Q: What does r2SCAN meta-GGA give for BiTaO4 (Pnna)?
A: The E_form is -2.43 eV per atom.

Task: estimate the r2SCAN meta-GGA result for the barium platinum silicide BaPtSi3 (I4mm).
Answer: E_form -0.64 eV per atom